AlGa₂B₂P₅ (R3m, rhombohedral) was studied in DFT (r2SCAN), where its electron band mass equals 0.43 m₀.